At the DFT-r2SCAN level, Y2CdS4 (Fd-3m) (on the lattice of Sc2CdS4) shows a hole conductivity effective mass (directional harmonic mean) of 0.523 m_0.

According to DFT-r2SCAN, Mg2Cd5S5Se2 (R3m) has a hole conductivity effective mass (directional harmonic mean) of 0.521 m_0.

According to DFT-PBEsol, monoclinic Ag1 Cu1 O3 Sb1 (Pc) (remark: doubtful) has a hole conductivity effective mass (directional harmonic mean) of 2.888 m_0.

In the lab, unstrained GaN (hexagonal, P63mc) shows a hole mass of 0.8 m_e (300 K). According to DFT-PBEsol, zinc blende gallium mononitride (F-43m) (ε = +1.6% along [110], all other strain components zero) has a hole conductivity effective mass (directional harmonic mean) of 0.352 m_0, an E_strain of 3.184 meV atom⁻¹ and a σ_uniaxial (tensile > 0) of 5.527 GPa.

At the DFT-r2SCAN level, tetragonal Hg2 Pb2 Se5 Zn1 (I-4m2) (lattice parameters set to Cd2Hg2ZnSe5 values) shows a hole conductivity effective mass (directional harmonic mean) of 1.292 m_0.

According to DFT-r2SCAN, tetragonal Cd1 Pb4 S5 (I4/mmm) has a hole conductivity effective mass (directional harmonic mean) of 0.256 m_0.

According to TASK, Li2ZnSiTe4 (I-4) has a hole conductivity effective mass (directional harmonic mean) of 0.445 m_0.

According to DFT-r2SCAN, rhombohedral Ag3 F7 Ge1 (R3m) (lattice parameters set to Ag3TiF7 values) (remark: doubtful) has a hole conductivity effective mass (directional harmonic mean) of 3.498 m_0.

According to DFT-PBEsol, RuS2 (Pnnm) (remark: doubtful) has a hole conductivity effective mass (directional harmonic mean) of 0.698 m_0.

According to DFT-r2SCAN, hexagonal Ba1 O4 Pb3 (P-62c) has a hole conductivity effective mass (directional harmonic mean) of 0.969 m_0, a Voigt–Reuss–Hill shear modulus of 18.10 GPa, a Hill-averaged Young's modulus of 45.91 GPa, a second-order elastic constant C11 of 43.68 GPa and a second-order elastic constant C12 of 25.79 GPa.

According to vdW-DF2, cubic C2 N4 Si1 (Pn-3m) (under biaxial strain of +3% in the (001) plane) (remark: doubtful) has a hole conductivity effective mass (directional harmonic mean) of 0.942 m_0.

According to LAK, monoclinic Nb3 S10 V1 (Pm) has a hole conductivity effective mass (directional harmonic mean) of 1.795 m_0.

At the DFT (LDA) level, K3Ba6SbAs2O3 (C2/m) shows a hole conductivity effective mass (directional harmonic mean) of 0.174 m_0.

At the DFT (LDA) level, CaMgGe2P4 (I-4) shows a hole conductivity effective mass (directional harmonic mean) of 0.317 m_0.

According to DFT-PBEsol, monoclinic Cd1 Pb3 Se1 Te3 (Cm) (under biaxial strain of +2% in the (001) plane) (remark: doubtful) has a hole conductivity effective mass (directional harmonic mean) of 0.207 m_0.

According to DFT-r2SCAN, orthorhombic PbTiO3 (lead(II) titanate) (Amm2) has a hole conductivity effective mass (directional harmonic mean) of 0.494 m_0.

According to DFT-HSE06, orthorhombic Ba1 H5 Rh1 Sr1 (Imm2) (+1.2% uniaxial strain parallel to [100]) (remark: doubtful) has a hole conductivity effective mass (directional harmonic mean) of 1.674 m_0.

At the optB86b-vdW level, triclinic C8H12O4 (P-1) (remark: doubtful) shows a hole conductivity effective mass (directional harmonic mean) of 2.554 m_0.

In experiments on unstrained C (diamond, Fd-3m), the hole mass is 0.75 m_e (Hall effective mass). At the DFT-PBEsol level, monoclinic C (carbon) (C2/m) (ε = +1% along [100], all other strain components zero) shows a hole conductivity effective mass (directional harmonic mean) of 0.535 m_0, an E_strain of 2.079 meV atom⁻¹ and a σ_uniaxial (tensile > 0) of 11.25 GPa.

According to PBEsol+D3, orthorhombic CuC2N3 (copper(I) dicyanamide) (Cmcm) (applied [001]–[100] shear of +3.6%) (remark: doubtful) has a hole conductivity effective mass (directional harmonic mean) of 1.081 m_0.

According to DFT (LDA), O1-NiO2 (P-3m1) (-0.8% uniaxial strain along [1-100]) (remark: doubtful: it relaxed to a cell whose proportions differ from the given one's by over 8%) has a hole conductivity effective mass (directional harmonic mean) of 3.224 m_0, an E_strain of 0.678 meV atom⁻¹ and a σ_uniaxial (tensile > 0) of -2.764 GPa.

According to DFT (LDA), cubic WO3 (tungstia) (Pm-3m) (at 20 GPa) (remark: doubtful) has a hole conductivity effective mass (directional harmonic mean) of 1.577 m_0.

At the DFT-HSE06 level, tetragonal Ag1 Ca1 F1 Te1 (P4/nmm) (-1% uniaxial strain parallel to [001]) (remark: doubtful) shows a hole conductivity effective mass (directional harmonic mean) of 0.581 m_0.

At the r2SCAN+D3(BJ) level, α-beryllium diiodide (remark: doubtful) shows a hole conductivity effective mass (directional harmonic mean) of 1.964 m_0.